Simulation summary

According to PET-MAD-S 1.6 (machine-learned potential), MgBe2Se3 [Cc] has a formation energy of -1.1 eV/atom.
According to DFT (LDA), AgIn3P2Te2 [P-4m2] has a formation energy of -0.2 eV/atom.
According to DFT-HSE06, Ba2MgAu [P4/mmm] (remark: doubtful: it includes the strain energy of another functional's geometry) has a formation energy of -0.3 eV/atom.
According to optB88-vdW, Hf2Pt3S7Se3 [Cm] (remark: doubtful: it includes the strain energy of another functional's geometry) has a formation energy of -0.9 eV/atom.